According to r2SCAN with half a core hole, an O atom (of a hydroxyl; neighbours Ga at 1.90 Å (which has 4 O), In at 2.17 Å (5 O); H at 0.981 Å; 0.98 Å from the defect) at interstitial H (charge +1; as a hydroxyl; nearest metals Ga at 2.5 Å, Ga at 2.6 Å, In at 2.6 Å, Ga at 2.9 Å and Zn at 3.1 Å) in amorphous form of InGaZnO4 (1 eV broadening applied, energy calibrant: measured ZnO peak) (remark: such values missed their lab check; a learned potential made the glass) has an O K-edge absorption threshold (taken at a cross-section of 0.25 Mb) of 534.08 eV, an absorption-weighted mean photon energy ⟨E⟩ at the O K edge from 528 to 548 eV of 540.01 eV and an energy of the absorption maximum in the single-peaked O K-edge spectrum of 538.3 eV.

According to r2SCAN with half a core hole, an O atom (neighbours Ga at 1.80 Å (which has 4 O), Zn at 1.96 Å (4 O), Zn at 2.00 Å (4 O)) in amorphous In-Ga-Zn oxide (In:Ga:Zn = 1:3:2) (defect-free, quenched sample 4, 1 eV broadening, energy scale calibrated to ZnO's measured peak) (remark: such values missed their lab check; a learned potential made the glass) has an O K-edge absorption threshold (taken at a cross-section of 0.25 Mb) of 532.11 eV, an absorption-weighted mean photon energy ⟨E⟩ at the O K edge from 528 to 548 eV of 538.92 eV, an O K-edge XAS peak position (1st of 2 peaks) of 536.5 eV and a photon energy of O K-edge absorption peak 2 of 2 of 541.8 eV.

According to LAK with a full core hole on r2SCAN geometries, an O atom (neighbours Ga at 1.99 Å (which has 5 O), In at 2.16 Å (5 O), Ga at 2.20 Å (5 O), In at 2.38 Å (6 O)) in amorphous oxide with a metal composition of In:Ga:Zn = 3:1:1 (pristine structure from quench run 2, 1 eV line broadening, absolute energy scale set by the measured peak of ZnO) (remark: such values missed their lab check; a learned potential made the glass) has an O K-edge absorption threshold (taken at a cross-section of 0.25 Mb) of 531.19 eV, an absorption-weighted mean photon energy ⟨E⟩ at the O K edge from 528 to 548 eV of 538.31 eV, an O K-edge XAS peak position (1st of 3 peaks) of 533.5 eV, a photon energy of O K-edge absorption peak 2 of 3 of 539.2 eV and an energy position of peak 3 of 3 in the O K-edge absorption spectrum of 546.7 eV.

At the r2SCAN with a full core hole level, an O atom (neighbours Zn at 1.97 Å (which has 4 O), Zn at 2.08 Å (4 O), In at 2.11 Å (5 O)) in amorphous oxide with a metal composition of In:Ga:Zn = 1:3:6 (pristine structure from quench run 3, 1 eV line broadening, absolute energy scale set by the measured peak of ZnO) (remark: such values missed their lab check; a learned potential made the glass) shows an O K-edge absorption threshold (taken at a cross-section of 0.25 Mb) of 531.12 eV, an absorption-weighted mean photon energy ⟨E⟩ at the O K edge from 528 to 548 eV of 538.18 eV, an O K-edge XAS peak position (1st of 4 peaks) of 532.9 eV, a photon energy of O K-edge absorption peak 2 of 4 of 537.9 eV, an energy position of peak 3 of 4 in the O K-edge absorption spectrum of 539.8 eV and an O K-edge XAS peak position (4th of 4 peaks) of 542.4 eV.

At the r2SCAN with half a core hole level, an O atom (neighbours Zn at 2.00 Å (which has 4 O), In at 2.09 Å (6 O), In at 2.10 Å (5 O)) in amorphous In-Ga-Zn oxide (In:Ga:Zn = 2:1:2) (defect-free, quenched sample 1, 1 eV broadening, energy scale calibrated to ZnO's measured peak) (remark: such values missed their lab check; a learned potential made the glass) shows an O K-edge absorption threshold (taken at a cross-section of 0.25 Mb) of 530.71 eV, an absorption-weighted mean photon energy ⟨E⟩ at the O K edge from 528 to 548 eV of 538.39 eV, an O K-edge XAS peak position (1st of 3 peaks) of 533.3 eV, a photon energy of O K-edge absorption peak 2 of 3 of 537.1 eV and an energy position of peak 3 of 3 in the O K-edge absorption spectrum of 539.7 eV.

At the r2SCAN with half a core hole level, an O atom (neighbours In at 2.12 Å (which has 6 O), In at 2.12 Å (5 O), In at 2.19 Å (5 O)) in amorphous form of In2O3 (pristine structure from quench run 1, 1 eV line broadening, absolute energy scale set by the measured peak of ZnO) (remark: such values missed their lab check; a learned potential made the glass) shows an O K-edge absorption threshold (taken at a cross-section of 0.25 Mb) of 531.10 eV, an absorption-weighted mean photon energy ⟨E⟩ at the O K edge from 528 to 548 eV of 538.12 eV, an O K-edge XAS peak position (1st of 2 peaks) of 533.6 eV and a photon energy of O K-edge absorption peak 2 of 2 of 538.6 eV.

At the r2SCAN with a full core hole level, an O atom (neighbours Ga at 1.86 Å (which has 5 O), Zn at 1.88 Å (4 O), In at 2.20 Å (5 O); 3.08 Å from the defect) at an O vacancy (charge 0; the missing O was bonded to 3 In; nearest metals In at 1.8 Å, In at 2.0 Å, In at 2.6 Å, Ga at 3.4 Å and Ga at 4.0 Å) in amorphous In-Ga-Zn oxide (In:Ga:Zn = 1:2:1) (1 eV broadening, energy scale calibrated to ZnO's measured peak) (remark: such values missed their lab check; a learned potential made the glass; includes a lasting rearrangement of the glass) shows an O K-edge absorption threshold (taken at a cross-section of 0.25 Mb) of 531.81 eV, an absorption-weighted mean photon energy ⟨E⟩ at the O K edge from 528 to 548 eV of 538.79 eV, an O K-edge XAS peak position (1st of 5 peaks) of 533.7 eV, a photon energy of O K-edge absorption peak 2 of 5 of 535.3 eV, an energy position of peak 3 of 5 in the O K-edge absorption spectrum of 537.4 eV and an O K-edge XAS peak position (4th of 5 peaks) of 541.3 eV.